Task: estimate the r2SCAN result for the V_O + 2H defect close to the orthorhombic Hf0.5Zr0.5O2(100)/amorphous SiO2 interface (3.0 Å from interface 1, on the orthorhombic Hf0.5Zr0.5O2 side) (remark: one site in one model; the passivant doesn't stay bonded at the defect; a nearby site is lower; a lower state of another sort isn't counted; its depth differs with its charge; the same calculation in HSE06 missed its lab check).
Answer: ε(+4/+2) − E_VBM (orthorhombic Hf0.5Zr0.5O2) 2.02 eV

Task: estimate the r2SCAN result for an O vacancy near the interface of orthorhombic Hf0.5Zr0.5O2(100) on amorphous Al2O3 (3.4 Å into the amorphous Al2O3 from interface 1, at a site bonded to 3 Al) (remark: one site in one model; a metastable level in HSE06; the same calculation in HSE06 missed its lab check).
Answer: ε(+1/0) − E_VBM (orthorhombic Hf0.5Zr0.5O2) 3.27 eV